cubic ZnRh2Te4 (zinc rhodium telluride) (space group #227) / r2SCAN+rVV10 / ratio of bulk to shear moduli (K/G): 2.34 / longitudinal sound velocity: 4.08 km s⁻¹ / transverse speed of sound: 2.13 km s⁻¹ / mean sound speed: 2.39 km s⁻¹ / TD: 243 K / minimum phonon thermal conductivity: 0.55 W/(m·K)
tetragonal Zr3Zn2Al intermetallic (space group #123) / r²SCAN (remark: metallic, and in good metals electrons carry most of the heat) / ratio of bulk to shear moduli (K/G): 2.86 / longitudinal sound velocity: 4.98 km s⁻¹ / transverse speed of sound: 2.43 km s⁻¹ / mean sound speed: 2.73 km s⁻¹ / TD: 307 K / minimum phonon thermal conductivity: 0.78 W/(m·K)
tetragonal Ca10Bi4O3 (calcium bismuth oxide) (space group #139) / r2SCAN+rVV10 (remark: metallic, and in good metals electrons carry most of the heat) / ratio of bulk to shear moduli (K/G): 1.82 / longitudinal sound velocity: 4.05 km s⁻¹ / transverse speed of sound: 2.28 km s⁻¹ / mean sound speed: 2.54 km s⁻¹ / TD: 261 K / minimum phonon thermal conductivity: 0.57 W/(m·K)
orthorhombic La2Ag2Sn intermetallic (space group #71) / r²SCAN (remark: metallic, and in good metals electrons carry most of the heat) / ratio of bulk to shear moduli (K/G): 3.27 / longitudinal sound velocity: 3.46 km s⁻¹ / transverse speed of sound: 1.61 km s⁻¹ / mean sound speed: 1.82 km s⁻¹ / TD: 181 K / minimum phonon thermal conductivity: 0.42 W/(m·K)